Relaxed structures from a DFT study of interstitial C at the C core of the Frank partial of vacancy type in SiC (P63mc)

They can include metastable forms and reference structures, such as a clean host or a free molecule. Learned potentials proposed many of the starting structures, and made any amorphous part.

The defect in the dipole's cell (C361Si360, charge -2), relaxed in r2SCAN:
721
Lattice="15.9459 -19.0004 0.0069 16.0182 19.0004 0.1043 0 0 12.3107" pbc="T T T"
Si 19.476 -8.421 0.046
Si 15.988 -5.927 0.046
Si 21.264 -10.864 0.05
C 21.255 -8.982 0.053
Si 24.802 -8.027 0.068
C 19.485 -6.538 0.054
Si 21.241 -5.852 0.062
C 16.037 -4.06 0.064
C 21.256 -3.995 0.07
Si 12.568 -3.35 0.053
Si 17.802 -3.432 0.069
Si 22.995 -3.301 0.071
C 17.876 -1.564 0.085
C 12.728 -1.525 0.105
Si 11.029 -0.885 0.141
Si 16.141 -0.935 0.095
Si 21.353 -0.898 0.081
C 16.11 0.929 0.109
C 21.236 0.918 0.093
Si 14.38 1.544 0.129
Si 19.524 1.541 0.094
C 8.964 2.884 0.094
C 14.282 3.406 0.108
C 19.484 3.416 0.091
Si 10.721 3.748 0.109
Si 21.254 3.96 0.088
Si 16.026 4.051 0.098
C 10.681 5.608 0.09
Si 7.114 5.765 0.065
C 16.004 5.927 0.089
Si 12.454 6.376 0.09
Si 17.77 6.561 0.086
C 7.126 7.669 0.063
C 12.467 8.255 0.081
Si 10.66 8.69 0.077
Si 15.993 9.075 0.08
C 10.666 10.569 0.069
C 11.017 0.908 0.167
C 7.435 -1.139 0.286
Si 9.166 1.038 0.25
C 8.058 -3.556 1.447
C 16.778 -16.746 1.526
C 13.237 -14.038 1.536
Si 15.028 -13.486 1.545
C 9.734 -11.113 1.533
Si 13.288 -10.828 1.549
C 7.95 -8.417 1.512
Si 11.52 -8.167 1.539
C 11.531 -6.285 1.544
C 6.165 -5.729 1.499
Si 8.003 -5.375 1.494
C 2.634 -2.903 1.493
Si 4.467 -2.312 1.479
C 4.442 -0.34 1.533
Si 0.774 0.328 1.495
Si 2.65 2.895 1.529
C 18.612 -14.182 1.555
Si 20.392 -13.478 1.569
C 15.046 -11.567 1.558
C 20.397 -11.559 1.582
Si 18.603 -10.978 1.573
C 18.599 -9.083 1.581
C 13.273 -8.936 1.555
C 23.927 -8.737 1.604
Si 16.831 -8.449 1.573
Si 22.122 -8.29 1.595
C 16.848 -6.563 1.584
C 22.122 -6.428 1.6
Si 18.615 -5.928 1.593
Si 13.348 -5.841 1.57
Si 23.87 -5.696 1.606
C 18.65 -4.06 1.606
C 13.408 -3.992 1.595
C 23.847 -3.884 1.609
Si 15.192 -3.419 1.605
Si 20.403 -3.395 1.609
Si 9.849 -3.074 1.562
Si 25.491 -2.95 1.611
C 29.115 -2.933 1.612
C 15.283 -1.556 1.634
C 20.489 -1.543 1.62
Si 24.221 -1.066 1.612
Si 18.736 -0.932 1.624
C 30.895 -0.305 1.611
C 25.293 0.466 1.611
Si 27.186 0.525 1.616
C 18.671 0.928 1.634
Si 22.193 1.477 1.632
Si 16.947 1.559 1.643
C 6.299 2.394 1.585
C 27.374 2.52 1.625
Si 29.183 3.023 1.63
Si 8.02 3.327 1.635
C 22.094 3.345 1.626
C 16.886 3.437 1.636
Si 23.882 3.775 1.622
Si 13.396 3.983 1.645
Si 18.641 4.044 1.63
C 8.02 5.234 1.616
C 23.934 5.633 1.625
C 13.362 5.837 1.63
C 18.636 5.924 1.626
Si 25.753 5.985 1.632
Si 9.771 6.104 1.626
Si 15.121 6.532 1.627
Si 20.418 6.485 1.624
C 9.796 7.987 1.617
Si 7.982 8.389 1.604
C 15.121 8.42 1.62
C 20.416 8.373 1.62
Si 23.993 8.693 1.623
Si 13.328 8.943 1.619
Si 18.656 9.061 1.621
C 13.32 10.843 1.612
C 18.641 10.962 1.617
Si 11.512 11.309 1.608
Si 22.197 11.371 1.615
Si 16.86 11.628 1.614
C 11.498 13.222 1.604
C 16.844 13.552 1.61
Si 13.219 14.095 1.607
Si 18.641 14.166 1.604
Si 14.972 16.757 1.603
C 10.034 -1.23 1.691
Si 13.557 -0.924 1.653
C 7.483 -0.782 1.734
C 13.542 0.92 1.67
Si 11.794 1.492 1.706
C 11.658 3.312 1.655
C 8.864 -0.124 1.835
Si 6.122 0.476 2.036
Si 7.228 -2.594 2.814
C 8.859 -6.025 3.046
Si 5.325 -4.964 3.029
C 5.367 -2.995 3.004
C 1.658 -0.323 3.042
Si 3.459 0.311 3.049
C 14.041 -16.691 3.063
Si 15.862 -16.095 3.069
C 15.912 -14.167 3.083
Si 17.704 -13.541 3.095
Si 12.382 -13.304 3.076
C 17.717 -11.623 3.108
C 12.39 -11.39 3.085
Si 15.941 -10.964 3.1
Si 21.26 -10.861 3.129
Si 10.64 -10.591 3.074
C 15.939 -9.07 3.108
C 21.254 -8.98 3.131
C 10.612 -8.702 3.076
Si 14.182 -8.369 3.098
Si 19.475 -8.42 3.123
Si 24.802 -8.027 3.145
Si 8.859 -7.903 3.06
C 14.204 -6.492 3.109
C 19.485 -6.538 3.132
C 24.804 -6.161 3.145
Si 15.988 -5.927 3.123
Si 21.241 -5.853 3.139
Si 10.676 -5.605 3.086
Si 26.522 -5.248 3.15
C 16.037 -4.059 3.142
C 21.257 -3.995 3.147
C 10.728 -3.741 3.112
Si 12.562 -3.351 3.138
Si 17.802 -3.432 3.146
Si 22.996 -3.301 3.148
Si 24.453 1.257 3.149
C 3.555 2.264 3.075
Si 5.35 3.027 3.108
C 5.352 4.947 3.115
Si 7.108 5.774 3.146
C 7.124 7.674 3.142
C 10.665 10.569 3.146
C 14.149 13.493 3.147
C 19.535 13.501 3.143
Si 15.927 14.186 3.147
C 15.9 16.113 3.143
Si 17.715 16.749 3.136
C 26.494 -3.326 3.15
Si 28.16 -2.322 3.152
C 17.874 -1.563 3.162
C 12.704 -1.524 3.199
C 23.155 -1.418 3.151
Si 10.994 -0.891 3.231
Si 16.138 -0.934 3.171
Si 21.355 -0.898 3.158
C 28.078 -0.272 3.154
Si 29.952 0.353 3.156
C 16.105 0.93 3.182
C 21.239 0.918 3.169
Si 14.372 1.545 3.199
Si 19.527 1.542 3.17
C 8.954 2.845 3.182
C 24.709 3.096 3.16
Si 26.54 3.312 3.165
C 14.281 3.407 3.182
C 19.485 3.416 3.168
Si 10.712 3.736 3.189
Si 21.255 3.96 3.166
Si 16.026 4.051 3.174
C 26.607 5.244 3.172
C 10.677 5.6 3.169
C 21.274 5.832 3.164
C 16.003 5.927 3.166
Si 23.076 6.304 3.164
Si 12.451 6.373 3.168
Si 17.77 6.561 3.164
C 23.075 8.184 3.163
C 12.465 8.253 3.159
C 17.766 8.456 3.16
Si 10.659 8.689 3.155
Si 21.321 8.93 3.161
Si 15.992 9.074 3.158
C 21.302 10.822 3.157
C 15.975 10.978 3.153
Si 14.175 11.554 3.151
Si 19.542 11.574 3.151
C 11.008 0.901 3.268
Si 9.174 0.97 3.353
Si 6.068 0.458 4.402
Si 7.983 -5.25 4.537
C 8.013 -3.333 4.455
C 16.765 -16.746 4.61
C 18.605 -14.176 4.637
C 13.236 -14.037 4.615
Si 15.027 -13.486 4.624
C 15.045 -11.567 4.636
C 9.732 -11.112 4.611
Si 13.287 -10.827 4.627
C 13.273 -8.935 4.633
C 7.944 -8.416 4.595
Si 11.521 -8.164 4.619
C 11.534 -6.282 4.626
Si 13.35 -5.84 4.649
C 6.174 -5.687 4.572
Si 9.831 -3.03 4.641
C 2.624 -2.902 4.564
Si 4.445 -2.286 4.55
C 4.34 -0.336 4.587
Si 0.747 0.327 4.59
Si 2.634 2.9 4.615
Si 20.382 -13.465 4.661
C 20.393 -11.551 4.666
Si 18.6 -10.974 4.653
C 18.598 -9.081 4.659
C 23.927 -8.736 4.683
Si 16.831 -8.448 4.651
Si 22.121 -8.289 4.673
C 16.849 -6.563 4.661
C 22.122 -6.427 4.678
Si 18.615 -5.927 4.671
Si 23.87 -5.696 4.684
C 18.652 -4.06 4.682
C 13.41 -3.991 4.675
C 23.847 -3.884 4.687
Si 15.193 -3.419 4.683
Si 20.404 -3.395 4.686
Si 25.491 -2.95 4.689
C 29.111 -2.935 4.692
C 15.283 -1.555 4.71
C 20.491 -1.543 4.696
Si 24.221 -1.066 4.69
Si 13.558 -0.92 4.729
Si 18.739 -0.932 4.699
C 30.879 -0.307 4.698
C 25.292 0.465 4.69
Si 27.186 0.524 4.696
C 13.549 0.923 4.745
C 18.673 0.928 4.707
Si 22.193 1.476 4.71
Si 16.951 1.56 4.714
C 6.268 2.426 4.655
C 27.373 2.52 4.704
Si 29.182 3.023 4.709
Si 8.01 3.324 4.705
C 11.665 3.315 4.728
C 22.095 3.345 4.704
C 16.887 3.438 4.711
Si 23.882 3.775 4.7
Si 13.401 3.986 4.719
Si 18.642 4.045 4.707
C 8.017 5.233 4.691
C 23.934 5.633 4.703
C 13.364 5.839 4.707
C 18.637 5.924 4.703
Si 25.753 5.986 4.711
Si 9.769 6.104 4.702
Si 15.122 6.533 4.704
Si 20.418 6.487 4.702
C 9.795 7.987 4.694
Si 7.982 8.391 4.682
C 15.12 8.421 4.698
C 20.415 8.375 4.7
Si 23.991 8.695 4.705
Si 13.328 8.943 4.697
Si 18.657 9.066 4.697
C 13.319 10.843 4.69
C 18.643 10.97 4.691
Si 11.511 11.309 4.686
Si 22.207 11.395 4.69
Si 16.86 11.63 4.69
C 11.497 13.221 4.683
C 16.844 13.552 4.685
Si 13.217 14.094 4.685
Si 18.64 14.172 4.679
Si 14.965 16.755 4.685
C 9.951 -1.194 4.796
Si 11.806 1.497 4.783
C 8.73 -0.081 4.982
C 7.255 -0.544 5.479
Si 7.173 -2.489 5.924
C 14.039 -16.691 6.145
Si 8.85 -7.868 6.126
C 8.841 -5.962 6.098
Si 5.32 -4.948 6.104
C 5.348 -2.993 6.074
C 1.67 -0.318 6.127
Si 3.482 0.323 6.118
Si 15.858 -16.094 6.152
C 15.909 -14.166 6.164
Si 17.7 -13.539 6.177
Si 12.38 -13.302 6.154
C 17.715 -11.622 6.188
C 12.388 -11.386 6.163
Si 15.94 -10.963 6.179
Si 21.26 -10.857 6.209
Si 10.636 -10.583 6.151
C 15.939 -9.069 6.186
C 21.254 -8.977 6.209
C 10.604 -8.69 6.152
Si 14.183 -8.369 6.176
Si 19.474 -8.419 6.202
Si 24.801 -8.026 6.223
C 14.206 -6.493 6.186
C 19.485 -6.537 6.21
C 24.804 -6.161 6.223
Si 15.99 -5.927 6.2
Si 21.241 -5.852 6.217
Si 10.671 -5.585 6.157
Si 26.522 -5.248 6.228
C 16.041 -4.06 6.217
C 21.257 -3.994 6.224
C 10.72 -3.719 6.182
Si 17.805 -3.432 6.223
Si 12.56 -3.343 6.211
Si 22.996 -3.301 6.226
C 26.494 -3.326 6.229
Si 28.16 -2.322 6.232
C 17.88 -1.564 6.236
C 23.154 -1.418 6.229
Si 16.147 -0.934 6.243
Si 21.355 -0.898 6.236
C 28.076 -0.272 6.237
Si 29.949 0.353 6.242
C 21.237 0.918 6.247
Si 24.452 1.257 6.227
Si 19.525 1.541 6.247
C 3.552 2.266 6.152
C 8.97 2.864 6.25
Si 5.354 2.998 6.176
C 24.709 3.095 6.238
Si 26.54 3.313 6.244
C 19.484 3.416 6.246
Si 21.254 3.96 6.243
Si 16.03 4.054 6.25
C 5.352 4.936 6.196
C 26.607 5.244 6.25
C 10.681 5.606 6.243
Si 7.105 5.771 6.222
C 21.274 5.832 6.241
C 16.006 5.929 6.243
Si 23.075 6.305 6.242
Si 12.454 6.376 6.244
Si 17.772 6.563 6.241
C 7.123 7.674 6.219
C 23.073 8.184 6.241
C 12.466 8.255 6.237
C 17.766 8.459 6.236
Si 10.66 8.69 6.232
Si 21.322 8.938 6.236
Si 15.992 9.076 6.235
C 10.665 10.569 6.224
C 21.306 10.836 6.23
C 15.976 10.98 6.23
Si 14.176 11.555 6.228
Si 19.543 11.58 6.228
C 14.15 13.494 6.224
C 19.535 13.506 6.218
Si 15.93 14.187 6.224
C 15.903 16.115 6.222
Si 17.72 16.754 6.216
C 12.698 -1.516 6.269
Si 10.988 -0.875 6.304
C 11.029 0.915 6.346
C 16.118 0.93 6.253
Si 14.392 1.549 6.267
C 14.287 3.41 6.256
Si 10.724 3.745 6.26
Si 9.205 1.011 6.429
Si 6.303 0.283 7.396
C 8.005 -3.305 7.539
C 6.173 -5.678 7.647
Si 7.978 -5.226 7.614
C 2.636 -2.898 7.644
Si 4.463 -2.297 7.619
C 4.47 -0.339 7.59
C 16.771 -16.745 7.69
C 18.606 -14.178 7.716
C 13.235 -14.036 7.693
Si 15.026 -13.485 7.703
Si 20.383 -13.465 7.731
C 15.044 -11.566 7.714
C 20.392 -11.55 7.743
C 9.731 -11.109 7.687
Si 18.601 -10.974 7.731
Si 13.286 -10.826 7.704
C 18.598 -9.081 7.737
C 13.271 -8.934 7.709
C 7.946 -8.404 7.662
Si 16.831 -8.448 7.729
Si 11.519 -8.16 7.693
C 16.849 -6.563 7.739
C 11.531 -6.279 7.695
Si 18.616 -5.927 7.749
Si 13.35 -5.84 7.722
C 13.412 -3.992 7.744
Si 9.831 -3.018 7.717
Si 0.771 0.329 7.672
C 6.322 2.34 7.67
Si 2.64 2.898 7.689
C 23.927 -8.735 7.76
Si 22.122 -8.288 7.752
C 22.122 -6.427 7.756
Si 23.87 -5.696 7.762
C 18.652 -4.06 7.761
C 23.846 -3.883 7.765
Si 15.196 -3.419 7.757
Si 20.404 -3.395 7.764
Si 25.491 -2.949 7.768
C 29.116 -2.933 7.771
C 15.298 -1.557 7.779
C 20.492 -1.543 7.774
Si 24.22 -1.066 7.768
Si 13.579 -0.919 7.792
Si 18.739 -0.932 7.777
C 30.893 -0.304 7.782
C 25.292 0.466 7.769
Si 27.185 0.525 7.776
C 13.585 0.924 7.81
C 18.672 0.927 7.786
Si 11.858 1.511 7.84
Si 22.191 1.476 7.788
Si 16.95 1.559 7.793
C 27.373 2.52 7.783
Si 29.182 3.024 7.789
Si 8.028 3.325 7.767
C 11.678 3.325 7.8
C 22.094 3.344 7.782
C 16.886 3.438 7.79
Si 23.882 3.775 7.778
Si 13.41 3.992 7.795
Si 18.641 4.045 7.785
C 8.021 5.233 7.765
C 23.934 5.633 7.78
C 13.369 5.844 7.784
C 18.637 5.925 7.78
Si 25.753 5.988 7.788
Si 9.774 6.106 7.778
Si 15.126 6.536 7.781
Si 20.418 6.488 7.778
C 9.796 7.988 7.771
Si 7.982 8.391 7.759
C 15.122 8.423 7.775
C 20.415 8.377 7.774
Si 23.992 8.702 7.777
Si 13.329 8.945 7.774
Si 18.657 9.068 7.773
C 13.32 10.844 7.768
C 18.645 10.972 7.768
Si 11.512 11.31 7.763
Si 22.207 11.403 7.766
Si 16.862 11.632 7.767
C 11.499 13.222 7.761
C 16.848 13.555 7.762
Si 13.219 14.095 7.763
Si 18.646 14.174 7.758
Si 14.973 16.758 7.765
C 9.974 -1.184 7.873
C 8.78 -0.072 8.067
C 7.321 -0.534 8.694
Si 7.197 -2.502 9.051
C 14.043 -16.69 9.223
Si 15.865 -16.093 9.23
C 15.911 -14.166 9.242
Si 12.38 -13.302 9.232
C 12.388 -11.386 9.24
Si 10.637 -10.584 9.228
C 10.607 -8.692 9.227
Si 8.853 -7.876 9.197
C 8.847 -5.978 9.163
Si 10.675 -5.591 9.228
Si 5.326 -4.954 9.186
C 10.727 -3.728 9.249
C 5.366 -2.996 9.156
C 1.741 -0.317 9.197
Si 3.591 0.322 9.178
C 3.581 2.259 9.217
Si 5.374 2.979 9.209
C 5.366 4.922 9.248
Si 17.704 -13.542 9.254
C 17.716 -11.624 9.266
Si 15.941 -10.964 9.256
Si 21.261 -10.861 9.285
C 15.939 -9.07 9.263
C 21.255 -8.979 9.287
Si 14.182 -8.369 9.253
Si 19.475 -8.42 9.279
Si 24.802 -8.027 9.301
C 14.204 -6.492 9.262
C 19.485 -6.537 9.288
C 24.805 -6.161 9.301
Si 15.989 -5.927 9.278
Si 21.241 -5.852 9.295
Si 26.523 -5.247 9.306
C 16.039 -4.06 9.295
C 21.256 -3.994 9.303
Si 17.804 -3.432 9.301
Si 12.57 -3.349 9.283
Si 22.995 -3.301 9.304
C 26.495 -3.325 9.307
Si 28.162 -2.321 9.31
C 17.88 -1.564 9.315
C 12.745 -1.527 9.33
C 23.153 -1.417 9.308
Si 16.146 -0.935 9.322
Si 21.354 -0.898 9.314
C 28.08 -0.271 9.314
Si 29.957 0.354 9.319
C 16.116 0.929 9.336
C 21.236 0.918 9.326
Si 24.451 1.257 9.305
Si 19.524 1.541 9.326
C 8.992 2.881 9.321
C 24.708 3.096 9.316
Si 26.539 3.313 9.321
C 14.285 3.409 9.338
C 19.483 3.416 9.324
Si 10.742 3.756 9.337
Si 21.254 3.96 9.321
Si 16.028 4.053 9.33
C 26.606 5.245 9.327
C 10.687 5.611 9.321
Si 7.11 5.772 9.293
C 21.274 5.832 9.318
C 16.005 5.928 9.322
Si 23.075 6.305 9.317
Si 12.458 6.379 9.322
Si 17.771 6.562 9.318
C 7.124 7.673 9.294
C 23.074 8.186 9.314
C 12.468 8.257 9.315
C 17.766 8.457 9.312
Si 10.661 8.691 9.309
Si 21.322 8.936 9.311
Si 15.993 9.076 9.313
C 10.666 10.57 9.302
C 21.306 10.832 9.303
C 15.976 10.981 9.307
Si 14.177 11.557 9.306
Si 19.544 11.578 9.305
C 14.154 13.497 9.302
C 19.539 13.505 9.298
Si 15.935 14.191 9.301
C 15.917 16.121 9.3
Si 17.744 16.756 9.296
Si 11.059 -0.877 9.351
C 11.12 0.916 9.387
Si 9.332 1.062 9.444
Si 14.388 1.547 9.354
Si 6.398 0.444 10.508
C 8.027 -3.38 10.62
C 7.948 -8.415 10.736
C 6.173 -5.703 10.726
Si 7.991 -5.282 10.686
C 2.658 -2.892 10.727
Si 4.508 -2.313 10.714
C 4.581 -0.329 10.707
Si 0.802 0.328 10.74
C 6.319 2.399 10.729
C 16.786 -16.746 10.763
C 18.616 -14.185 10.79
C 13.236 -14.036 10.77
Si 15.027 -13.485 10.78
Si 20.398 -13.489 10.805
C 15.044 -11.566 10.791
C 20.399 -11.566 10.818
C 9.733 -11.111 10.764
Si 18.605 -10.981 10.807
Si 13.287 -10.827 10.782
C 18.6 -9.085 10.814
C 13.273 -8.935 10.787
C 23.927 -8.737 10.838
Si 16.832 -8.45 10.806
Si 22.122 -8.289 10.829
Si 11.52 -8.164 10.769
C 16.849 -6.564 10.817
C 22.122 -6.428 10.834
C 11.533 -6.283 10.771
Si 18.615 -5.927 10.827
Si 13.349 -5.841 10.8
Si 23.87 -5.696 10.839
C 18.65 -4.06 10.839
C 13.412 -3.993 10.823
C 23.846 -3.883 10.843
Si 15.196 -3.419 10.836
Si 20.403 -3.395 10.843
Si 9.849 -3.041 10.789
Si 25.491 -2.949 10.845
C 29.119 -2.931 10.847
Si 24.22 -1.066 10.846
C 25.292 0.466 10.846
Si 2.66 2.891 10.764
Si 8.035 3.341 10.843
C 8.025 5.24 10.838
C 9.797 7.989 10.849
Si 7.983 8.389 10.836
C 20.416 8.374 10.85
Si 18.656 9.063 10.849
C 13.321 10.845 10.845
C 18.642 10.963 10.841
Si 11.513 11.31 10.841
Si 22.206 11.386 10.843
Si 16.862 11.631 10.844
C 11.5 13.223 10.838
C 16.85 13.557 10.839
Si 13.221 14.097 10.84
Si 18.649 14.172 10.837
Si 14.98 16.76 10.84
C 15.297 -1.557 10.862
C 20.49 -1.543 10.853
C 10.06 -1.21 10.888
Si 13.578 -0.922 10.879
Si 18.736 -0.932 10.857
C 30.91 -0.303 10.851
C 9.004 -0.098 10.899
Si 27.186 0.525 10.851
C 13.572 0.921 10.904
C 18.671 0.927 10.867
Si 11.838 1.501 10.94
Si 22.191 1.477 10.866
Si 16.947 1.558 10.876
C 27.373 2.521 10.859
Si 29.182 3.024 10.865
C 11.67 3.319 10.888
C 22.094 3.345 10.86
C 16.885 3.436 10.87
Si 23.881 3.775 10.855
Si 13.405 3.988 10.878
Si 18.64 4.044 10.863
C 23.934 5.633 10.857
C 13.366 5.841 10.863
C 18.636 5.924 10.858
Si 25.753 5.987 10.865
Si 9.776 6.108 10.856
Si 15.124 6.534 10.86
Si 20.418 6.486 10.855
C 15.122 8.422 10.853
Si 23.992 8.696 10.852
Si 13.33 8.945 10.852
C 7.748 -0.096 11.669
C 8.854 -6.014 12.247
Si 7.22 -2.866 12.22
C 14.044 -16.69 12.296
Si 15.867 -16.094 12.301
C 15.913 -14.166 12.316
Si 17.707 -13.544 12.327
Si 12.381 -13.304 12.309
C 17.717 -11.625 12.341
C 12.389 -11.389 12.318
Si 15.942 -10.964 12.333
Si 10.64 -10.59 12.306
C 15.94 -9.07 12.341
C 10.612 -8.701 12.305
Si 14.182 -8.369 12.331
Si 8.859 -7.897 12.274
C 14.203 -6.493 12.341
Si 10.675 -5.604 12.308
Si 5.294 -5.017 12.269
C 10.732 -3.739 12.328
C 5.336 -3.096 12.251
C 1.746 -0.316 12.269
Si 3.607 0.326 12.274
C 3.59 2.257 12.301
Si 5.391 2.95 12.318
C 5.375 4.905 12.339
C 24.805 -6.161 12.378
Si 26.523 -5.248 12.383
C 26.495 -3.325 12.383
Si 28.162 -2.321 12.385
C 23.153 -1.417 12.385
C 28.081 -0.271 12.387
Si 29.958 0.354 12.388
Si 24.451 1.257 12.382
C 24.709 3.096 12.393
Si 26.54 3.313 12.398
C 26.607 5.244 12.405
C 21.274 5.832 12.396
Si 23.075 6.304 12.395
C 23.076 8.184 12.393
C 17.767 8.456 12.391
Si 21.321 8.929 12.389
C 21.302 10.82 12.381
C 15.977 10.98 12.385
Si 14.177 11.556 12.384
Si 19.532 11.559 12.383
C 14.153 13.496 12.38
C 19.514 13.472 12.377
Si 15.935 14.19 12.379
C 15.917 16.12 12.376
Si 17.743 16.757 12.37
